At the DFT-r2SCAN level, NaBa2AgO4 (P4/mmm) shows an n-type DOS effective mass of 1.3 m0, a N_C (300 K) of 3.7e+19 cm⁻³, a splitting between the lowest and second-lowest conduction bands of 3.29 eV, a m_h of 1.9 m0, an effective hole mass for density of states calculations of 2.4 m0 and an effective density of states at the valence band edge at 300 K of 9.1e+19 cm⁻³.
According to DFT-r2SCAN, MgRh2Al3 (Cmcm) has a PDOS(E_F) of rhodium 4d orbitals per eV per atom of Rh of 0.27 and a PDOS(E_F) of aluminum 3p orbitals per eV per atom of Al of 0.26.
At the r²SCAN shifted to the HSE06 gap level, Ho(IO3)3 (P21/c) shows a RI (long-wavelength limit) of 2.00, an optical dielectric constant of 4.00, an index of refraction at 589 nm of 2.05, an optical birefringence (λ → ∞) of 0.100, a 589 nm birefringence of 0.110 and an Abbe number of 29.
At the DFT-r2SCAN level, Sc2Pd4ZnIn (R-3m) shows a compression modulus of 133 GPa.
At the DFT-r2SCAN level, LaCo4Cu (P-6m2) shows a volume magnetization μ_0M of 0.77 T and a spin polarisation at the Fermi level of -57 %.
At the DFT-r2SCAN level, BaZnGa (Imm2) shows an interband ε_2 at 0.5 eV of 35, an interband ε_2 at 0.75 eV of 47, an interband ε_2 at 1 eV of 36, an interband ε_2 at 1.25 eV of 20, an interband ε_2 at 1.5 eV of 23 and an interband ε_2 at 2 eV of 22.
At the DFT-r2SCAN level, BaAg2CuF8 (I-4) shows a volume magnetization μ_0M of 0.065 T and a spin polarisation at the Fermi level of 45 %.
According to r²SCAN+U+rVV10, Li2Mn(SO4)2·2H2O (P21/c) has an oxygen 2p occupation number per atom of 5.0 and a band center ε_2p − E_VBM of occupied O states of -4.23 eV.
At the DFT-r2SCAN level, Mg14NiVO16 (Pmmm) shows an average nickel spin moment with its induced spin polarisation included of 1.91 μB and an average vanadium spin moment with its induced spin polarisation included of 2.97 μB.
According to DFT-r2SCAN, MnPaO5 (C2/c) has a mean atoms-in-molecules (AIM) charge on Mn of 2.08 e, a mean atoms-in-molecules (AIM) charge on Pa of 3.03 e and a mean atoms-in-molecules (AIM) charge on O of -1.02 e.
According to r²SCAN+rVV10 shifted to the HSE06 gap, Cs3Ho3PuS8 (R-3m) has an ordinary refractive index at 589 nm of 2.48 and a n_c(589 nm) of 2.13.
According to r²SCAN+U+rVV10, NaTlFeBr5 (C2/c) has an effective mass of electrons at an angle of 7° to [101] of 22 m0 and an effective electron mass in the b direction of 25 m0.